hybrid DFT (HSE06) run on monoclinic BaLa2F8 in C2/m, monoclinic finished: computed smallest valence-to-conduction band separation at the same k-point = 9.39 eV, computed band gap in the presence of spin-orbit coupling = 9.34 eV
hybrid DFT (HSE06) run on monoclinic CsGaHP3O10 in C2, monoclinic finished: computed smallest valence-to-conduction band separation at the same k-point = 6.95 eV, computed band gap in the presence of spin-orbit coupling = 6.88 eV
hybrid DFT (HSE06) run on orthorhombic Cs3AsSe4 in Pnma, orthorhombic finished: computed smallest valence-to-conduction band separation at the same k-point = 2.46 eV, computed band gap in the presence of spin-orbit coupling = 2.43 eV
hybrid DFT (HSE06) run on Ag3Sc3HfSe8 in R-3m finished: computed smallest valence-to-conduction band separation at the same k-point = 1.83 eV, computed band gap in the presence of spin-orbit coupling = 1.57 eV, computed direct band gap with SOC = 1.68 eV
hybrid DFT (HSE06) run on YbBiGeO5 in Pbca finished: computed smallest valence-to-conduction band separation at the same k-point = 4.41 eV
DFT (r2SCAN) run on monoclinic As2Te2O9 in Cc, monoclinic finished: computed smallest valence-to-conduction band separation at the same k-point = 3.72 eV, computed band gap in the presence of spin-orbit coupling = 3.50 eV
hybrid DFT (HSE06) run on orthorhombic C4H4N2 in Pna21, orthorhombic finished: computed smallest valence-to-conduction band separation at the same k-point = 4.92 eV, computed band gap in the presence of spin-orbit coupling = 4.76 eV
hybrid DFT (HSE06) run on MnIrAsO6 in P-31c finished: computed smallest valence-to-conduction band separation at the same k-point = 0.61 eV
DFT (r2SCAN) run on CuCrHfS4 in Cm finished: computed smallest valence-to-conduction band separation at the same k-point = 1.09 eV, computed band gap in the presence of spin-orbit coupling = 0.96 eV
hybrid DFT (HSE06) run on CuVO(SeO3)2 in P21/c finished: computed smallest valence-to-conduction band separation at the same k-point = 2.90 eV
hybrid DFT (HSE06) run on triclinic Nd7O5(SeO3)4Cl3 in P-1, triclinic (remark: 4f levels left out) finished: computed smallest valence-to-conduction band separation at the same k-point = 5.41 eV
hybrid DFT (HSE06) run on monoclinic TlUGeO5 in C2/c, monoclinic finished: computed smallest valence-to-conduction band separation at the same k-point = 3.52 eV
DFT (r2SCAN) run on orthorhombic Sc3BS6 in Cmc21, orthorhombic finished: computed smallest valence-to-conduction band separation at the same k-point = 1.77 eV
DFT (r2SCAN) run on trigonal FrK2Ho(PO4)2 in P-3m1, trigonal (remark: 4f levels left out) finished: computed smallest valence-to-conduction band separation at the same k-point = 5.76 eV, computed band gap in the presence of spin-orbit coupling = 5.60 eV, computed direct band gap with SOC = 5.73 eV
hybrid DFT (HSE06) run on monoclinic Cs3CePm2S6 in C2/m, monoclinic (remark: 4f levels left out) finished: computed smallest valence-to-conduction band separation at the same k-point = 2.75 eV
hybrid DFT (HSE06) run on orthorhombic C5H3NI2 in Fmm2, orthorhombic finished: computed smallest valence-to-conduction band separation at the same k-point = 4.38 eV, computed band gap in the presence of spin-orbit coupling = 3.84 eV, computed direct band gap with SOC = 4.33 eV